With r2SCAN+rVV10, we obtain for the reaction Hf(NMe2)4 → C8H23HfN4* + H* (by C-H scission; Hf(NMe2)4 = tetrakis(dimethylamido)hafnium) at a full inhibitor layer of benzaldehyde (bound by benzaldehyde → C7H5O* + ½ H2; 2.5 per nm²) on pristine Ru(0001) (cell footprint 1.57 nm²) (remark: the inhibitors move aside, over an unknown barrier) a reacting C-H distance at the transition state of 1.53 angstrom, a reacting H-Ru distance at the transition state of 1.78 angstrom and a reacting C-Ru distance at the transition state of 3.22 angstrom.